Calculated properties

| Formula | Space group | Functional | Result | measured |
|---|---|---|---|---|
| NbV$_2$C$_2$ | R$\bar{3}$m | r²SCAN | resistivity at 300 K (a) 18 μΩ cm; resistivity at 300 K (c) 16 μΩ cm | - |
| NbW$_5$ | Cmmm | r²SCAN | resistivity at 300 K (a) 4.6 μΩ cm; resistivity at 300 K (b) 4.8 μΩ cm; resistivity at 300 K (c) 4.8 μΩ cm | - |
| MnPd$_7$Ge$_2$ | I4/mmm | PBEsol | resistivity at 300 K (a) 12 μΩ cm; resistivity at 300 K (c) 28 μΩ cm | - |
| La$_8$AsSe$_3$S$_4$ | R$\bar{3}$m | r²SCAN | resistivity at 300 K (a) 34 μΩ cm; resistivity at 300 K (c) 48 μΩ cm | - |
| AgAl$_2$ | P$\bar{3}$m1 | r²SCAN | resistivity at 300 K (a) 4.2 μΩ cm; resistivity at 300 K (c) 7.3 μΩ cm | - |
| VWMo$_6$ | P4/mmm | r²SCAN | resistivity at 300 K (a) 6.5 μΩ cm; resistivity at 300 K (c) 6.8 μΩ cm | - |
| Pt$_3$Sn$_4$ | R$\bar{3}$m | PBEsol + SOC | resistivity at 300 K (a) 13 μΩ cm; resistivity at 300 K (c) 31 μΩ cm | - |
| Co$_2$Ni | P$\bar{3}$m1 | PBEsol | resistivity at 300 K (a) 1.9 μΩ cm; resistivity at 300 K (c) 2.0 μΩ cm | - |
| Mo$_2$RhPt | Pmm2 | r²SCAN | resistivity at 300 K (a) 10 μΩ cm; resistivity at 300 K (b) 11 μΩ cm; resistivity at 300 K (c) 14 μΩ cm | - |
| In2Ti5N3 | R-3m | r²SCAN | resistivity at 300 K (a) 54 μΩ cm; resistivity at 300 K (c) 73 μΩ cm | - |
| orthorhombic neptunium | - | r²SCAN | resistivity at 300 K (a) 89 μΩ cm; resistivity at 300 K (b) 76 μΩ cm; resistivity at 300 K (c) 80 μΩ cm | resistivity 117.65 μΩ cm (α, polycrystal, 295 K), resistivity 122 μΩ cm (orthorhombic, 298 K) |
| Sc2Rh3In | P-3m1 | r²SCAN | resistivity at 300 K (a) 17 μΩ cm; resistivity at 300 K (c) 18 μΩ cm | - |
| Ti$_3$Si$_2$ | P4/mbm | r²SCAN | resistivity at 300 K (a) 40 μΩ cm; resistivity at 300 K (c) 21 μΩ cm | - |
| Ba$_2$Bi$_3$ | Immm | PBEsol + SOC | resistivity at 300 K (a) 140 μΩ cm; resistivity at 300 K (b) 36 μΩ cm; resistivity at 300 K (c) 620 μΩ cm | - |
| Sr$_2$Ni$_3$CuSi$_2$ | P3m1 | r²SCAN | resistivity at 300 K (a) 7.2 μΩ cm; resistivity at 300 K (c) 410 μΩ cm | - |
| CaCu$_4$P$_2$ | P4$_2$/mnm | r²SCAN | resistivity at 300 K (a) 25 μΩ cm; resistivity at 300 K (c) 11 μΩ cm | - |